Calculated properties

With RPBE ΔSCF on r²SCAN+rVV10 geometries, we obtain for a Ti atom (bonded to 4 Br, and to N of the surface) of intact adsorbed TiBr4 on clean TiN(100) (coverage 0.86 per nm²) (remark: its lab check passed, but had no case like this; less sure for a transition metal in a compound) a Ti 2p3/2 chemical shift referenced to the substrate's own Ti 2p3/2 line of -0.04 eV.
With r²SCAN ΔSCF on r²SCAN+rVV10 geometries, we obtain for a Ti atom (in Cl3Ti; bonded to 3 Cl, and to 2 O of the surface) of the adsorbed product of the step O-H* + TiCl4 → O-TiCl3* + HCl on hydroxyl-covered anatase TiO₂(001) with a terminal OH density of 4.7 × 10¹⁴ cm⁻² (coverage 0.78 per nm²) (remark: not checked against measurements; the real surface's full reconstruction is left out; the product may have lower forms; less sure for a transition metal in a compound) a Ti 2p3/2 chemical shift referenced to the titanium atom bonded to 4 Cl in the free TiCl₄ molecule of -1.89 eV and a Ti 2p3/2 initial-state shift vs. Ti bound to 4 Cl in TiCl₄(g) of -0.62 eV.
Calculations on a Ti atom (in C6H18N3Ti; bonded to 3 N, and to Ge of the surface) of the adsorbed product of the step Ti(NMe2)4 → Ti(NMe2)3* + NMe2* on clean Ge(100)-p(2×2) with buckled dimers (coverage 0.78 per nm²) with r²SCAN ΔSCF on r²SCAN+rVV10 geometries (remark: not checked against measurements; the product may have lower forms; less sure, as electrons probably drifted into a level that the hole pulls down; less sure for a transition metal in a compound) yield a core-level Ti 2p3/2 binding-energy shift (relative to Ti bonded to 4 N in gaseous Ti(NMe2)4) of -0.14 eV and a final-state (screening) part of the Ti 2p3/2 shift (relative to Ti bonded to 4 N in gaseous Ti(NMe2)4) of -2.28 eV.